- CuZn3Ga (space group Cmcm), (100) surface, 6.4 Å film: MS1 electron work function 4.5 eV
- Nb1 O3 Sr1 (001) surface (space group No. 62), 5.7 Å film: HSE06 calculated bandgap energy 0.0 eV
- Nb2Ru6B (space group Fm-3m), (111) surface, 13.6 Å film: HSE06 density of states N(E) averaged over approximately E_F ± 0.2 eV 0.463 states/eV per atom
- As5 Ga6 P1 (space group No. 6): r2SCAN length of lattice vector a 6.899 Å, unit-cell parameter b 3.983 Å, lattice constant c 9.746 Å
- defect chalcopyrite zinc gallium selenide, Bi_Zn defect, 1 in 5: MACE-MPA-0 (machine-learned potential) energy of substitution 1.5 eV
- Ga4 S2 Se1 Te1 (space group No. 6): PET-OMat-S+D3(BJ) (machine-learned potential) lowest optical-branch frequency at the BZ center (negative for an imaginary mode) 54.68 1/cm
- Ge1 Os1 Sc1 (10-10) surface (space group No. 189), 18.0 Å film: PBEsol density of states N(E) averaged over approximately E_F ± 0.2 eV 0.420 states/eV per atom
- CoAlGe (space group P4/nmm), (100) surface, 5.8 Å film: SOGGA (remark: doubtful: it includes the strain energy of another functional's geometry) γ_surf 1.8 J/m^2
- Hf2 S10 Sn1 Ti2 (space group No. 12), free-standing 2D crystal, 1 layer: r2SCAN+D3(BJ) reciprocal of the direction-averaged inverse hole effective mass 0.327 mₑ
- layered perovskite distrontium ruthenate (001) surface, 12.7 Å film: v2-sregTM density of states N(E) averaged over approximately E_F ± 0.2 eV 0.525 states/eV per atom
- Ag2 Al3 Cu2 (space group No. 160), v_Cu^{0} defect (next to 6 Al and 6 Cu), 28-atom cell, from the pure elements: r2SCAN+SOC (remark: doubtful: it includes the strain energy of another functional's geometry) formation energy E_f 0.9 eV
- Hf3 Ir1 Mn2 (space group No. 123), Co_Mn defect, 1 in 8: PBEsol energy of substitution -0.5 eV
- Ag4SnSe5, (001) film, about 8 Å thick: r2SCAN electron work function 4.9 eV
- w-boron nitride, Ga_B defect, 1 in 36: HSE06 calculated largest gap near E_F 6.476 eV, calculated ε(lowest unoccupied) − ε(highest occupied) 6.476 eV [experiment: undoped BN (adamantine): band gap = 6.5 eV (300 K)]
- Mg2 Pb3 S3 Se2 (11-20) surface (space group No. 160), 4.0 Å film: AM05 calculated bandgap energy 2.3 eV
- Ca4 Ge1 Se5 (space group No. 79): HSEsol calculated largest gap near E_F 2.805 eV, calculated ε(lowest unoccupied) − ε(highest occupied) 2.805 eV
- delta-Pd2Al3 (space group No. 164), Li_Al defect (11-fold site), 1 in 18: HSE12 density of states N(E) averaged over approximately E_F ± 0.4 eV 0.215 states/eV per atom
- Ge1 Si4 (001) surface (space group No. 141), 13.7 Å film, hydrogen-capped: HSE06 ionization potential 5.2 eV
- Be1 Se4 Zn3 (100) surface (space group No. 121), 13.8 Å film: HSE06 calculated bandgap energy 1.9 eV
- Ga1 Pt1 Zr1 (space group No. 194), v_Ga^{0} defect, 36-atom cell: r2SCAN mean outward NN displacement Δr around the defect 0.092 Å, largest displacement of a host atom 0.214 Å
- Nb1 S8 Se2 W4 (space group No. 8), W_Se^{0} defect (site 1 of 2), 30-atom cell, from the pure elements: rVV10 formation energy E_f 4.8 eV
- Cu6 Mg1 Zn6 (space group No. 191): HSE06 (remark: doubtful) density of states N(E) averaged over approximately E_F ± 0.4 eV 0.250 states/eV per atom
- Pd7 Pt2 (space group No. 189): PBEsol density of states N(E) averaged over approximately E_F ± 0.2 eV 2.015 states/eV per atom, G_VRH 41.25 GPa, Hill-averaged Young's modulus 116.4 GPa, C11 288.5 GPa, C12 219.1 GPa, C13 142.6 GPa
- La2BiO2 (space group I4/mmm), F substituting for O, 1 in 10: optPBE-vdW energy of substitution -0.3 eV
- Ga3 Mg3 Pd1 Pt2 (10-10) surface (space group No. 189), 12.0 Å film: PBEsol γ_surf 1.4 J/m^2
- Pt3 Se8 Ta1 (space group No. 164): rVV10 density of states N(E) averaged over approximately E_F ± 0.4 eV 0.334 states/eV per atom
- strontium orthogermanate (space group No. 14), S_O defect (site 1 of 4), 1 in 16: HSE06 calculated largest gap near E_F 4.936 eV, calculated ε(lowest unoccupied) − ε(highest occupied) 4.936 eV
- LiNiF3 (space group R-3): r2SCAN maximum spin magnetic moment on a single atom 1.737 μB
- F4 Na1 V1 (001) surface (space group No. 14), 11.0 Å film: r2SCAN calculated bandgap energy 0.6 eV
- nickel cobalt sulfide (space group No. 141), Sb_Ni defect, 1 in 4: PBEsol density of states N(E) averaged over approximately E_F ± 0.4 eV 0.484 states/eV per atom
- rock-salt lead selenide (space group No. 225), Zn_Pb defect, 1 in 16: SOGGA (remark: doubtful: it includes the strain energy of another functional's geometry) energy of substitution 0.7 eV
- Ag1 Cu5 P1 (space group No. 123), v_Cu^{0} defect (11-fold site), 28-atom cell, from the pure elements: r2SCAN+SOC (remark: doubtful: it includes the strain energy of another functional's geometry) formation energy E_f 0.6 eV